Simulation summary

| Formula | Space group | Method | Remark | Result |
|---|---|---|---|---|
| Mg$_{4}$GeS$_{2}$O$_{3}$ | Cm, #8 | r²SCAN | doubtful | hole mass (harmonic mean over directions) 0.968 m_e |
| CuRh$_{2}$ | I4/mmm, #139 | PET-OMat-S (machine-learned potential) | - | energy of formation 0.1 eV/atom |